Simulation summary

Q: What does PBEsol give for ZrPdSn (space group P63mc)?
A: The ΔHf is -0.80 eV per atom.

Q: What does r²SCAN give for CdHg4Se2Te3 (space group R3m)?
A: The ΔHf is -0.28 eV per atom.

Task: estimate the PBEsol result for InGa2Sb3 (space group Pmm2).
Answer: ΔHf -0.09 eV per atom

Task: estimate the r2SCAN+rVV10 result for PdGeSe4 (space group P2/m).
Answer: ΔHf -0.27 eV per atom

Q: What does r2SCAN+D3(BJ) give for YSc3O8 (space group Cm)?
A: The ΔHf is -3.20 eV per atom.

Task: estimate the r2SCAN+rVV10 result for NiAg3In2 (space group P2/m).
Answer: ΔHf 0.01 eV per atom

Task: estimate the PET-MAD-S 1.6 (machine-learned potential) result for Mg4TeS3 (space group Cm).
Answer: ΔHf -1.48 eV per atom

Q: What does r²SCAN give for InTi2AlSb4 (space group R3m)?
A: The ΔHf is -0.12 eV per atom.